DFT results

| compound | method | remark | log₁₀ of the desorption rate coefficient in s⁻¹ at 200 °C | log₁₀ of the desorption rate coefficient in s⁻¹ at 300 °C | log₁₀ of the desorption rate coefficient in s⁻¹ at 400 °C |
|---|---|---|---|---|---|
| AlH$_2$Cl on Al-terminated NiAl(100) | detailed balance with unit sticking on r2SCAN+rVV10//rev-vdW-DF2 | the same calculation in rev-vdW-DF2 missed its lab check on binding energies | -14.2 | -8.8 | -5.1 |